Simulation summary

According to SevenNet-l3i5 (machine-learned potential), NbNi2 (P6_3/mmc, #194) has a formation energy of -0.22 eV per atom. At the MACE-MPA-0+D3(BJ) (machine-learned potential) level, In2AsPO6 (R3m, #160) shows a formation energy of -1.64 eV per atom. According to rev-vdW-DF2, TiPt3S3Te4Se (Cm) (+0.8% biaxial strain in the (100) plane) has a DOS within ~0.4 eV of EF of 0.324 states/eV per atom, a strain-induced change in total energy of 1.095 meV atom⁻¹ and a direction-averaged in-plane stress σip (positive for tension) of 0.939 GPa. At the PBEsol level, In4Al3P6Sb (R3m, #160) shows a hole eff. mass (directional harmonic avg.) of 0.243 m₀. At the PET-OMat-S (machine-learned potential) level, Hf3Zr3CoSb2 (P-62m) shows a Voigt–Reuss–Hill shear modulus of 58.97 GPa, a Young's modulus (Voigt–Reuss–Hill average) of 151.1 GPa, a C11 of 189.9 GPa, a C12 of 72.10 GPa, a C13 of 87.68 GPa and a C33 of 162.1 GPa. At the rVV10 level, Hf3Te2 (I4/mmm, #139) (biaxially strained by +1.2% in the (001) plane) shows a DOS within ~0.2 eV of EF of 0.586 states/eV per atom, a strain-induced change in total energy of 4.196 meV atom⁻¹ and a direction-averaged in-plane stress σip (positive for tension) of 2.154 GPa. According to PET-OMat-S (machine-learned potential), LaCoZn3 (Pm-3m) has a V/N of 19.8 Å³/atom. According to BEEF-vdW, GeSi2 (P-3m1) (-1.2% biaxial strain in the (0001) plane) has a calculated band gap of 0.28 eV. At the PBEsol level, Cs3KRb2O6 (Imm2, #44) (biaxially strained by -1.2% in the (001) plane) shows a hole eff. mass (directional harmonic avg.) of 1.806 m₀, a strain-induced change in total energy of 1.386 meV atom⁻¹ and a direction-averaged in-plane stress σip (positive for tension) of -0.650 GPa. At the rVV10 level, AtIBr2 (Cmc2_1, #36) (under 4 GPa) shows a calculated min. direct gap of 0.697 eV. At the HSE06+D3 level, In2AlTeSe2 (Cm) (-2% biaxial strain in the (001) plane) shows a length of lattice vector a of 20.54 Å, a unit-cell parameter b of 3.945 Å, a lattice constant c of 9.112 Å, a density ρ of 5.052 g cm⁻³, a mean nearest-neighbour (NN) spacing of 2.594 Å and a min. In–1NN distance of 2.599 Å. According to MACE-MPA-0 (machine-learned potential), CsLaO2 (R-3m, #166) (remark: without LO-TO splitting) has a highest optical phonon frequency at Γ of 386 cm^-1.